DFT results

3C-germanium carbide by HSE06 => magnetic moment 0.00 μB/atom
Ni₂PdSn₄ [C2/m], spin-orbit: if heavy by the bands' velocities (r2SCAN, with PBEsol's spin-orbit correction) => plasma energy in r2SCAN, with any correction for spin-orbit coupling 4.63 eV
Cs₄Zn₂SnGeTe₈ [F222] by Boltzmann equation in r2SCAN+rVV10 => share of the lattice thermal conductivity that is tunnelling between modes at 300 K by the Boltzmann equation in r2SCAN 25.69 %, ratio of the best direction's lattice thermal conductivity to the worst's at 300 K by the Boltzmann equation in r2SCAN 2.45, lattice thermal conductivity in its worst direction at 300 K by the Boltzmann equation in r2SCAN 0.29 W/(m K), mean width of the phonons, as a share of their frequency, at 300 K by the Boltzmann equation in r2SCAN 4.10 %, mean lattice thermal conductivity in r2SCAN with dispersion forces at 300 K 0.43 W/(m K)
brannerite-type MgV2O6 [C2/m] by r2SCAN => static dielectric constant 14.2
Cd₂Te₃I₂Br₂ [P3̄m1] by r2SCAN+rVV10 => volume 33.2 Å³/atom
Pm₂GeO₅ [P2₁/c] by r2SCAN => volume 14.2 Å³/atom
VF2 [Pnma] by r2SCAN+U => density 3.85 g/cm³, energy above competing phases 55 meV/atom [expt.: VF2 (tetragonal, P42/mnm): density = 3960 kg/m³]
Li₂In₃Si₂Sb [Imm2] by r2SCAN => volume 23.9 Å³/atom